First-principles data

When Pd3Pt3Zn2 (Pmmm) is calculated with DFT-r2SCAN, the shortest Pd–Pt distance is 2.74 angstrom and the shortest Pd–Zn distance is 2.74 angstrom.
When La4MgIn (C2/m) is calculated with DFT-r2SCAN, the shortest La–In distance is 3.42 angstrom and the shortest La–Mg distance is 3.44 angstrom.
We ran DFT-r2SCAN on MgTi5 (Cm) and found that its shortest Ti–Ti distance is 2.78 angstrom and its shortest Mg–Mg distance is 2.86 angstrom.
We ran DFT-r2SCAN on Ga2Pd4Sr3 (C2/m) and found that its shortest Pd–Ga distance is 2.55 angstrom and its shortest Sr–Pd distance is 3.10 angstrom.
When C4ZnZr6 (Cmcm) is calculated with DFT-r2SCAN, the shortest Zr–C distance is 2.26 angstrom and the shortest Zr–Zn distance is 2.71 angstrom.
When Mn2PdPt (I4/mmm) is calculated with DFT-r2SCAN, the shortest Mn–Pd distance is 2.71 angstrom and the shortest Mn–Pt distance is 2.71 angstrom.
We ran r2SCAN+U on Nb2WO6 (P42/mnm) and found that its shortest Nb–O distance is 2.01 angstrom and its shortest W–O distance is 2.05 angstrom.
When In3MnRh4 (P4/mmm) is calculated with DFT-r2SCAN, the shortest Mn–Rh distance is 2.73 angstrom and the shortest Rh–In distance is 2.73 angstrom.
We ran DFT-r2SCAN on Li3Np2TiS6 (C2/m) and found that its shortest Ti–S distance is 2.51 angstrom, its shortest Li–S distance is 2.57 angstrom and its shortest Np–S distance is 2.76 angstrom.
We ran r2SCAN+rVV10 on Fr2LiCmBr6 (Fm-3m) and found that its shortest Li–Br distance is 2.72 angstrom, its minimum Cm–Br interatomic distance is 2.84 angstrom and its shortest Fr–Br distance is 3.93 angstrom.
We ran DFT-r2SCAN on IrGe2 (C2/m) and found that its shortest Ge–Ge distance is 2.41 angstrom and its shortest Ir–Ge distance is 2.49 angstrom.
We ran r2SCAN+rVV10 on KBaGaTe3 (Cmcm) and found that its shortest Ga–Te distance is 2.58 angstrom, its shortest Ba–Te distance is 3.45 angstrom and its shortest K–Te distance is 3.54 angstrom.
When K3LaSb2O6 (P-3m1) is calculated with DFT-r2SCAN, the shortest Sb–O distance is 1.93 angstrom, the shortest La–O distance is 2.39 angstrom and the shortest K–O distance is 2.87 angstrom.
When CsPaPt2Sb2 (P-3m1) is calculated with r2SCAN+rVV10, the shortest Pt–Sb distance is 2.64 angstrom, the shortest Pa–Pt distance is 2.99 angstrom and the shortest Cs–Sb distance is 3.81 angstrom.
We ran r2SCAN+U on Ca2Co2O5 (P2/c) and found that its shortest Co–O distance is 1.80 angstrom and its shortest Ca–O distance is 2.30 angstrom.
When BaIr2In8 (C2/m) is calculated with DFT-r2SCAN, the shortest Ir–In distance is 2.63 angstrom and the shortest Ba–In distance is 3.38 angstrom.
We ran DFT-r2SCAN on CuPrSb2 (P4/nmm) and found that its shortest Cu–Sb distance is 2.65 angstrom, its shortest Sb–Sb distance is 3.07 angstrom and its shortest Pr–Sb distance is 3.26 angstrom.
When Ce5NaS8 (I-4) is calculated with DFT-r2SCAN, the shortest Ce–S distance is 2.85 angstrom and the shortest Na–S distance is 2.92 angstrom.
We ran DFT-r2SCAN on C3V4W2Zn3 (C2/c) and found that its shortest V–C distance is 2.00 angstrom, its shortest W–C distance is 2.07 angstrom and its shortest V–Zn distance is 2.71 angstrom.
We ran r2SCAN+rVV10 on Rb3Pu3NbS8 (R-3m) and found that its shortest Nb–S distance is 2.55 angstrom, its shortest Pu–S distance is 2.77 angstrom and its shortest Rb–S distance is 3.28 angstrom.
When Ni6RhPd (P4/mmm) is calculated with DFT-r2SCAN, the shortest Ni–Ni distance is 2.53 angstrom, the shortest Ni–Rh distance is 2.53 angstrom and the shortest Ni–Pd distance is 2.54 angstrom.
When Br10RbTc3 (C2/m) is calculated with r2SCAN+rVV10, the shortest Tc–Tc distance is 2.39 angstrom, the shortest Tc–Br distance is 2.43 angstrom and the shortest Rb–Br distance is 3.32 angstrom.
We ran DFT-r2SCAN on CaMoN2 (P63/mmc) and found that its shortest Mo–N distance is 2.15 angstrom and its shortest Ca–N distance is 2.36 angstrom.
We ran DFT-r2SCAN on AuSnTi2 (I4/mmm) and found that its shortest Au–Sn distance is 2.91 angstrom and its shortest Ti–Ti distance is 2.91 angstrom.